When Sr2NiMoO6 in I4/m is calculated with r²SCAN+U, the Vzz(Sr) is -3.50 ×10²¹ V/m², the Sr-site field-gradient asymmetry parameter is 0.00, the Sr quadrupolar coupling magnitude is 25.8 MHz, the highest Sr NQR frequency is 4.31 MHz, the Vzz(Ni) is 0.61 ×10²¹ V/m² and the Ni-site field-gradient asymmetry parameter is 0.01.